HSE06 run on HfZrO4 in Cmmm, O 1s core level finished: binding energy from the valence band top = 526.64 eV
HSE06 run on cubic barium zirconate, 3d5/2 core orbital of barium finished: binding energy from the valence band top = 773.33 eV